Computed values

| Formula | Space group | Theory | Lowest zone-centre optic mode frequency (negative when imaginary) [cm⁻¹] |
|---|---|---|---|
| NiAu$_2$Sb$_6$ | P-31m | PET-OMat-S (machine-learned potential) | 55.28 |
| Ti$_4$InBiN$_2$ | P-6m2 | PBEsol | 58.31 |
| MgTi$_2$Ga$_2$ | P4/mbm | PBEsol | 138.4 |
| BaNiCu$_2$ | R3m | SevenNet-0 (machine-learned potential) | 53.77 |
| PtGaSi | P4/nmm | PBEsol | 93.10 |
| Ti$_5$WRu$_6$ | Immm | PBEsol | 122.7 |
| TiTaNbRh | F-43m | PBEsol | 170.5 |
| VNbO4 | P2/c | PBEsol | 61.84 |
| CaIrP | I4$_1$md | PBEsol | 75.15 |
| Y$_2$Pd$_4$Sn | R-3m | PET-OMat-S (machine-learned potential) | 65.20 |
| VPd11 | Cmmm | MEAM (force field) | 100.2 |
| Mg$_3$ZnIn | C2/m | PET-OMat-S (machine-learned potential) | 53.68 |
| Ni$_4$Cu$_5$ | I4/mmm | MEAM (force field) | 152.2 |
| YNi$_2$Cu$_4$ | I4/mmm | PBEsol | 107.5 |
| MoPt8 | I4/mmm | MEAM (force field) | 89.55 |
| V$_5$Ni | Cmmm | MEAM (force field) | 124.9 |
| Mg$_2$Cd$_3$S$_2$Se$_3$ | Cm | PBEsol | 36.29 |
| RuPtAl$_4$ | R-3m | PET-OMAD-S (machine-learned potential) | 82.97 |
| Ti$_2$Pd$_2$AlSb | I-42d | MACE-MPA-0 (machine-learned potential) | 92.58 |
| PtPd$_8$ | I4/mmm | EAM (force field) | 101.2 |
| Rh$_5$NiAl$_4$ | P4/mmm | MACE-MPA-0 (machine-learned potential) | 73.94 |
| RhNi$_2$Te$_6$ | P-31m | PET-OMat-S (machine-learned potential) | 78.25 |
| Mg$_3$VRh$_4$ | R-3m | PBEsol | 122.8 |
| ZrVSe$_4$ | P2/m | r2SCAN+D3(BJ) | 92.66 |
| VHf$_2$TaC$_4$ | R-3m | PBEsol | 104.7 |
| SnGeTe$_3$ | Ima2 | LDA | 41.14 |
| trirutile NiSb$_2$O$_6$ | - | PBEsol | 97.94 |
| CaMg$_2$Cu$_4$ | I4/mmm | PBEsol | -39.46 |
| InGa$_2$As$_2$Sb | Cm | PET-OMat-S (machine-learned potential) | 54.23 |
| Ag$_5$Al$_2$ | I4/mmm | PBEsol | 61.55 |
| V$_2$TaNb$_2$C$_5$ | C2/m | PET-OMat-S (machine-learned potential) | 127.5 |
| Y$_2$ScN$_3$ | P-3m1 | PET-MAD-S 1.6 (machine-learned potential) | 125.3 |